Computed values

a free-standing (-111) film of 6 cation layers cut from monoclinic (P21/c) HfO2 (bare, doped with 2 Nd for Hf and 1 O vacancy per 44 Å² cell, dopants in the outermost cation layer) was studied in r²SCAN on r²SCAN+rVV10 geometries (remark: the same calculation in r2SCAN+rVV10 missed its lab check), where its segregation energy from the film's middle (negative if favorable) equals -1.468 eV per Nd.